First-principles data

At the GGA-PBEsol level, Mg3Zn2O5 (space group I4/mmm) (remark: without LO-TO splitting) shows a highest phonon wavenumber at q = 0 (without LO–TO splitting) of 608 cm^-1.
At the HSE level, SnPb$_3$Se$_4$ (space group R$\bar{3}$m, no. 166) (under biaxial strain of -2% in the (0001) plane) shows a strain energy of 5.742 meV per atom and an average of the two in-plane principal stresses (tension taken as positive) of -1.727 GPa.
According to GGA-PBEsol, ordered W$_{0.5}$Mo$_{0.5}$GeSi (space group Cm, no. 8) has a DOS within ~0.2 eV of E$_F$ of 0.149 states/eV per atom, a G$_{Hill}$ of 170.1 GPa, a VRH Young's modulus of 399.5 GPa, a Drude plasma energy ħω_p averaged over directions of 2.608 eV, a ρ$_{0λ}$ averaged over transport directions of 43.73 10⁻¹⁶ Ω m² and a Poisson's ratio (Voigt–Reuss–Hill average) of 0.174.
At the r²SCAN+rVV10 level, TaLaPb$_2$O$_6$ (space group R$\bar{3}$, no. 148) shows an electron effective mass of 0.48 m₀.
According to PET-MAD-S 1.6+D3(BJ) (machine-learned potential), LaFBrI (space group R3m, no. 160) has a lowest optical phonon frequency at Γ (imaginary shown as negative) of 72.75 cm^-1.
According to optB88-vdW+SOC, ordered MgMnSe$_{0.5}$Te$_{1.5}$ (space group P$\bar{4}$m2, no. 115) (remark: not the ground state; doubtful: the gap is so narrow that the bands may be inverted) has an electron effective mass of 3.29 m₀.
At the r²SCAN level, SiSe$_2$O$_6$ (space group P2$_1$/c, no. 14) shows a one-third of the trace of the high-frequency dielectric tensor of 3.258 and a n$_∞$ (orientational average) of 1.805.
At the GGA-PBEsol level, CoFeMoSi (space group F$\bar{4}$3m, no. 216) shows a lowest optical phonon frequency at Γ (imaginary shown as negative) of 226.5 cm^-1.
According to r²SCAN, Hf$_3$Te$_2$Se (space group R32, no. 155) has an enthalpy of formation of -0.91 eV per atom.
According to HSE, NbY$_3$O$_7$ (space group Cmcm, no. 63) has an enthalpy of formation of -3.48 eV per atom.
According to PBEsol+D3(BJ), ordered BaAl$_{0.5}$In$_{1.5}$O$_4$ (space group P3, no. 143) has a cell volume per atom of 17.6 Å³ per atom.
At the HSE06+D3(BJ) level, As$_3$P (space group P$\bar{1}$, no. 2) shows a calculated minimum direct band gap of 0.349 eV.